monoclinic P21/c Hf0.5Zr0.5O2 (001) film sandwiched between short-circuited Ru(0001) electrodes, 8 cation planes thick, ordered alloy, clamped to the polar phase's lattice, twofold axis a along the polar phase's long axis, hcp Ru strained to fit the film, abrupt single-domain model
functional: RPBE on r2SCAN+rVV10 geometries
remark: not checked against measurements; the electrode is strained by up to 5.9%
magnitude of the normal component of the electric field within the film: 0.0 MV/cm

Pt(001)/P4mm-PbTiO3(001)/Pt(001) junction in short circuit, 17 cation planes thick, ending in PbO, fcc Pt strained to fit the film, abrupt single-domain model
functional: RPBE on r2SCAN+rVV10 geometries
remark: not checked against measurements
electric field across the film thickness (negative when opposing the polarisation): -1.2 MV/cm

Pt(001)/w-Al0.67Sc0.33N(0001)/Pt(001) capacitor in short circuit, single-domain film of 8 cation layers, minority cations ordered in zigzag chains, sharp interfaces, fcc Pt electrodes strained to the film lattice
functional: r2SCAN+rVV10
remark: not checked against measurements; the electrode is strained by up to 5.8%
electric field across the film thickness (negative when opposing the polarisation): 1.2 MV/cm

Mo(110)/w-Al0.67Sc0.33N(0001)/Mo(110) capacitor in short circuit, thickness 10 cation layers, zigzag-chain ordering of the minority cation, bcc-Mo strained to the film's in-plane lattice, single domain, abrupt interfaces
functional: PBEsol on r2SCAN+rVV10 geometries
remark: not checked against measurements
electric field across the film thickness (negative when opposing the polarisation): 1.6 MV/cm